First-principles data

r²SCAN run on Al5P3As2 (Imm2) finished: E_form = -0.70 eV per atom
GGA-PBE run on Lu3Fe3Ga8 (Immm) finished: E_form = -0.42 eV per atom
GGA-PBE run on Hf2Ti3N5 (Immm) finished: E_form = -1.84 eV per atom
r2SCAN+rVV10 run on Ge2Sb2Te5 (P-1), 50% unlike-species pairs, P-1 ordering (remark: doubtful: it includes the strain energy of another functional's geometry) finished: E_form = -0.05 eV per atom [lab value: Ge2Sb2Te5 (layered tetradymite-like, P-3m1): formation enthalpy = -96.16 kJ/mol (298 K, silver-saturated, extrapolated from 455-505 K, EMF of galvanic cells)]
r²SCAN run on SiMo4Ge7 (Pm) finished: E_form = -0.17 eV per atom
GGA-PBEsol run on MgCd2HgTe4 (Pm) (remark: doubtful: it includes the strain energy of another functional's geometry) finished: E_form = -0.36 eV per atom
r2SCAN+rVV10 run on InAl4Sb5 (R3m) (remark: doubtful: it includes the strain energy of another functional's geometry) finished: E_form = -0.21 eV per atom
GGA-PBEsol run on NbTeF2 (P4/mmm) finished: E_form = -1.77 eV per atom
PET-OMat-S (machine-learned potential) run on FeCoZnSi (F-43m) finished: E_form = 0.01 eV per atom
GGA-PBEsol run on Ge7SeTe6 (R3) finished: E_form = -0.11 eV per atom
GGA-PBEsol run on Cd3SeTe2 (P3m1) finished: E_form = -0.42 eV per atom
rVV10 run on SnGeS2Se2 (P3m1) finished: E_form = -0.26 eV per atom
MACE-MPA-0 (machine-learned potential) run on Hf3W2Si3 (P63/mcm) finished: E_form = -0.61 eV per atom
r²SCAN run on Sr2TiMnO6 (Fm-3m) (remark: not the ground state; doubtful: it includes the strain energy of another functional's geometry) finished: E_form = -3.06 eV per atom
r2SCAN+D3(BJ) run on La3Ti2N3O4 (I-4m2) (remark: doubtful: it includes the strain energy of another functional's geometry) finished: E_form = -2.83 eV per atom
GGA-PBE run on ScGa2AlN4 (P-42m) finished: E_form = -0.89 eV per atom
GGA-PBEsol run on MgCdSn2O4 (P3m1) finished: E_form = -1.33 eV per atom
LDA run on AlInN2 (R-3m) (remark: doubtful: it includes the strain energy of another functional's geometry) finished: E_form = -0.64 eV per atom
PBE+D3(BJ) run on Hg2AsI (P3m1) (remark: doubtful: it includes the strain energy of another functional's geometry) finished: E_form = -0.13 eV per atom
GGA-PBEsol run on B2 LiPd finished: E_form = -0.36 eV per atom
GGA-PBEsol run on Al3Ti2N3O4 (I-4m2) finished: E_form = -1.48 eV per atom
LAK run on TiWGe2Si2 (C2) (remark: doubtful: it includes the strain energy of another functional's geometry) finished: E_form = -0.09 eV per atom
GGA-PBE run on In3P2As (P3m1) finished: E_form = -0.23 eV per atom
PET-OMAD-S (machine-learned potential) run on GeSb2Te4 (I-4m2) finished: E_form = -0.01 eV per atom [lab value: GeSb2Te4 (phase not stated): formation enthalpy = -92 kJ/mol]
rev-vdW-DF2 run on InAlPBr (P4mm) finished: E_form = -0.27 eV per atom
WC run on LiCl (P63/mmc) finished: E_form = -1.78 eV per atom [lab value: LiCl (Fm-3m): formation enthalpy = -408.27 kJ/mol (powder, 298.15 K, solution calorimetry)]
GGA-PBEsol run on SrAl2TiO6 (P4/mmm) finished: E_form = -2.67 eV per atom
GGA-PBE run on K2ReF4Cl2 (P4/mmm) finished: E_form = -1.65 eV per atom
rSCAN run on YIn5N6 (P-3m1) (remark: doubtful: it includes the strain energy of another functional's geometry) finished: E_form = -0.25 eV per atom
LAK run on TlVC2 (R3m) (remark: doubtful: it includes the strain energy of another functional's geometry) finished: E_form = 0.97 eV per atom
PBE+D3 run on In2GaAlSe6 (R3) finished: E_form = -0.58 eV per atom
r2SCAN+D3(BJ)-ATM run on In5BN6 (P31m) finished: E_form = -0.16 eV per atom